La<sub>5</sub>Ni<sub>2</sub>As (space group I4/mcm) by r²SCAN => reflectance (450 nm) 49 %, reflectance (550 nm) 53 %, reflectance (633 nm) 55 %, reflectance (650 nm) 55 %
half-Heusler HfIrBi (space group F-43m) by r²SCAN => reflectance (450 nm) 46 %, reflectance (550 nm) 43 %, reflectance (633 nm) 43 %, reflectance (650 nm) 43 %
MnCuSb<sub>2</sub> (space group P-3m1), 121Sb Mössbauer spectrum by r²SCAN => isomer shift against InSb (Sb) -0.56 mm/s, quadrupole coupling (Sb) -4.27 mm/s, field gradient Vzz (Sb) 9.74 ×10²¹ V/m², field gradient's asymmetry (Sb) 0.00
C8H10CdClN5O2S2 (space group P2_1) by r2SCAN + spin-orbit coupling => valence spin splitting 0.00 meV, conduction spin splitting 0.00 meV
CsRbGeI4 (space group I4mm) by r2SCAN+rVV10 => quadrupole coupling size (Rb) 3.40 MHz, highest NQR line (Rb) 1.70 MHz, field gradient Vzz (Ge) 1.41 ×10²¹ V/m², field gradient's asymmetry (Ge) 0.00, quadrupole coupling size (Ge) 6.69 MHz, highest NQR line (Ge) 1.12 MHz
Ca<sub>4</sub>Pd<sub>2</sub>Zn<sub>3</sub> (space group C2/m) by r²SCAN => reflectance (450 nm) 57 %, reflectance (550 nm) 67 %, reflectance (633 nm) 71 %, reflectance (650 nm) 71 %
Sr<sub>2</sub>CuS<sub>3</sub> (space group Immm) by r²SCAN => field gradient Vzz (Sr) -1.26 ×10²¹ V/m², field gradient's asymmetry (Sr) 0.12, quadrupole coupling size (Sr) 9.30 MHz, highest NQR line (Sr) 1.55 MHz, field gradient Vzz (Cu) -1.86 ×10²¹ V/m², field gradient's asymmetry (Cu) 0.80
Sc<sub>4</sub>SnBiN (space group Cmcm) by r²SCAN => volume 20.7 Å³/atom
NbRu<sub>2</sub>P<sub>12</sub> (space group C2/c) by r²SCAN => states at the Fermi level per eV per atom of its element (Nb 4d) 0.40, states at the Fermi level per eV per atom of its element (Ru 4d) 0.49, states at the Fermi level per eV per atom of its element (P 3p) 0.12
YS<sub>2</sub> (space group Pnma) by r²SCAN => electron density of states mass 0.40 m_e, effective density of conduction states at 300 K 6.4e+18 per cm³, distance to the next conduction band 0.33 eV, hole mass 0.49 m_e, hole density of states mass 2.3 m_e, effective density of valence states at 300 K 8.8e+19 per cm³
AgZn<sub>2</sub>Al (space group R-3m) by r²SCAN => width of hyperbolic range 0.00 eV, mean interband ε2 from 800 to 2500 nm 60
Sr<sub>2</sub>InTiS<sub>5</sub> (space group Cmc2<sub>1</sub>) by r²SCAN => hole mass (along a) 3.2 m_e
Ca4RuO6 (space group R-3c) by r²SCAN => elastic constant (C11) 176 GPa, elastic constant (C12) 84.0 GPa, elastic constant (C13) 72.4 GPa, elastic constant (C33) 278 GPa, elastic constant (C44) 66.4 GPa, elastic constant (C14) 10.5 GPa
Co<sub>3</sub>RuAl<sub>4</sub> (space group P4/mmm) by r²SCAN => nearest neighbours (Co–Al) 2.46 Å, nearest neighbours (Ru–Al) 2.54 Å
ZrOsP (space group P-62m) by r²SCAN => field gradient Vzz (Zr) -5.17 ×10²¹ V/m², field gradient's asymmetry (Zr) 0.72, quadrupole coupling size (Zr) 22.0 MHz, highest NQR line (Zr) 6.10 MHz
SrCu<sub>3</sub>As<sub>2</sub> (space group C2/m) by r²SCAN => colour CIELAB (L*) 72, colour CIELAB (a*) -2, colour CIELAB (b*) 2, colour CIELAB (C*) 3
Na2PtCl6 (space group P2_1/c) by r²SCAN => mean Bader charge (Na) 0.90 e, mean Bader charge (Pt) 1.07 e, mean Bader charge (Cl) -0.48 e
LaZn<sub>2</sub>Ga<sub>4</sub> (space group Cmmm) by r²SCAN => electrons per atom (filled shells, La 5d) 2.4, band centre from the Fermi level (filled shells, La 5d) -2.40 eV, electrons per atom (filled shells, La 4f) 0.2, band centre from the Fermi level (filled shells, La 4f) -1.44 eV, electrons per atom (filled shells, Zn 3d) 9.9, band centre from the Fermi level (filled shells, Zn 3d) -7.78 eV
ScZrIr<sub>6</sub> (space group P4/mmm) by r²SCAN (remark: metallic, and in good metals electrons carry most of the heat) => bulk over shear modulus 1.97, longitudinal sound speed 5.14 km/s, transverse sound speed 2.83 km/s, mean sound speed 3.15 km/s, Debye temperature 378 K, minimum lattice thermal conductivity 0.98 W/(m K)
NaMn(SO4)2 (space group P-1) by r2SCAN+U => site moments (Mn) 3.38 μB
Sr<sub>3</sub>CrTa<sub>2</sub>O<sub>9</sub> (space group P-3m1) by r2SCAN+U => unscreened plasma energy of free electrons 2.73 eV, least unscreened plasma energy over polarisations 2.59 eV, lowest plasmon 1.37 eV, width of clear window above plasmon 2.32 eV, sunlight absorbed by an opaque piece 73 %, daylight through a 10 nm film 96 %
LaCo<sub>9</sub>Ge<sub>4</sub> (space group I4/mcm) by r²SCAN => energy of formation -0.20 eV/atom
ScCoNi (space group Imma) by r²SCAN => states at the Fermi level 0.72 per eV per atom
Zr2NiIn5 (space group P42/mnm) by r²SCAN => shear modulus 50.2 GPa, Young's modulus 127 GPa, Poisson ratio 0.27, density 7.90 g/cm³, hydrostatic bulk modulus 90.9 GPa, universal anisotropy index 0.17